First-principles data

6-cation-layer free-standing (10-10) slab of hexagonal wurtzite AlN (P63mc), 2×1 cell, with 2 H2O taken up on each face per 31 Å² cell by r2SCAN+rVV10 (remark: not checked against measurements) -> surface stress along the cell's 6.20 Å edge (positive if tensile) 1.14 N/m, surface stress perpendicular to the cell's 6.20 Å edge (positive if tensile) 0.40 N/m, magnitude of the shear surface stress along the cell's 6.20 Å edge 0.00 N/m